First-principles data

formula; space group; theory; remark; result
Sr2AgAl4Ge3; P-4m2, tetragonal; DFT (r2SCAN); -; "Vzz at the Sr nucleus 1.88 ×10²¹ V/m²; asymmetry parameter of the electric field gradient at Sr 0.74; modulus of the strontium nuclear quadrupole coupling e²Qq/h 13.9 MHz; highest Sr NQR frequency 2.21 MHz; Vzz at the Ag nucleus -9.71 ×10²¹ V/m²; asymmetry parameter of the electric field gradient at Ag 0.00"
Na3NpV2S6; C2/m, monoclinic; r²SCAN shifted to the HSE06 gap; -; "long-wavelength index of refraction 2.87; electronic part of the relative permittivity (εel) 8.26; real part of the complex refractive index at 589 nm 2.80; static electronic birefringence 0.869; refractive-index anisotropy at 589 nm 0.831; lowest photon energy with direct absorption coefficient α_dir ≥ 1 μm⁻¹ 0.90 eV"
CeGdO2I2; P4mm, tetragonal; r²SCAN+rVV10; -; electron eff. mass (ab plane) 2.2 m_0
SrYSi3; Cmcm, orthorhombic; DFT (r2SCAN); -; DOS at EF 0.47 per eV per atom
Cu8ZnAl4; Pmm2; DFT (r2SCAN); -; "copper 3d occupation number per atom 9.8; band center ε_3d − EF of occupied Cu states -3.71 eV; zinc 3d occupation number per atom 10; band center ε_3d − EF of occupied Zn states -7.67 eV; aluminum 3p occupation number per atom 2.7; band center ε_3p − EF of occupied Al states -4.28 eV"
ordered FeSb1.5As0.5; Pm, monoclinic; DFT (r2SCAN); -; "resistivity–mean free path product along the worst axis 73.9 ×10⁻¹⁶ Ω m²; spin polarization of the current 11 %"
AgBiGeTe3; P2_1/m, monoclinic; hybrid DFT (HSE06); -; calculated bandgap energy 0.17 eV
V5SiB2 T2 phase; -; DFT (r2SCAN); -; "imaginary part of the interband dielectric function at 3 eV 17; imaginary part of the interband dielectric function at 5 eV 12"
Y8NSe3S4; R-3m; DFT (r2SCAN); -; "avg. Bader charge (Y) 1.71 e; avg. Bader charge (N) -2.15 e; avg. Bader charge (Se) -1.58 e; avg. Bader charge (S) -1.71 e"
CaSnB; P-6m2, hexagonal; DFT (r2SCAN); -; "distance between the nearest tin and boron atoms 2.27 Å; distance between the nearest calcium and boron atoms 3.20 Å"
SrCoRuAs2; I-4m2, tetragonal; DFT (r2SCAN); -; "arsenic 4p occupation number per atom 3.8; band center ε_4p − EF of occupied As states -4.26 eV"
CsMnMo2O8; C2/m, monoclinic; r²SCAN+U; -; average electron effective mass 36.00 m_0
PmInSnBr6; P-31c, trigonal; r²SCAN+rVV10; 4f levels left out; calculated bandgap energy 2.85 eV
perovskite CaPbO3; -; DFT (r2SCAN); -; "calculated minimum direct band gap 1.22 eV; calculated band gap with SOC 1.21 eV"
CaLaY; I4mm, tetragonal; DFT (r2SCAN); -; "Ca 3d PDOS at EF (states/eV/Ca atom) 0.62; La 5d PDOS at EF (states/eV/La atom) 0.93; La 4f PDOS at EF (states/eV/La atom) 0.077; Y 4d PDOS at EF (states/eV/Y atom) 0.98"
BaSm2Ti3O10; Cmcm, orthorhombic; DFT (r2SCAN); -; "distance between the nearest titanium and oxygen atoms 1.75 Å; distance between the nearest samarium and oxygen atoms 2.37 Å; distance between the nearest barium and oxygen atoms 2.66 Å"